First-principles data

LaOSe (P21/c), (100) surface | r²SCAN | ionization potential 4.75 eV
monoclinic (NF3)2·HF (No. 5) | HSE06 | calculated band gap 8.74 eV